First-principles data

According to ωB97X-D3(BJ), the gas-phase reaction WF6 + Si(NH2)3 → WF5 + SiF(NH2)3 (second reactant: a molecular model of a K centre, which is a threefold Si with an unpaired electron; surface modeled: silicon nitride) has a length of the reacting W–F bond in the first reactant of 1.84 Å, a BO_Mayer(W–F) of the reacting bond in reactant 1 of 1.09 and a W Hirshfeld charge (first reactant) of 0.99 e.

According to r²SCAN+rVV10, CoCp(CO)2 adsorbed on hydroxylated monoclinic HfO2(-111), with 2.3 terminal OH, 2.3 bridging OH and 2.3 H2O per nm² (molecular adsorption, coverage 0.76 nm⁻²) has an E_def(surface) of 0.15 eV, a deformation energy of the adsorbate of 0.01 eV, an interaction energy (E_int) of the distorted fragments, adsorbate and surface of -1.01 eV and a dispersion component of the adsorption energy from the nonlocal correlation functional of -0.46 eV.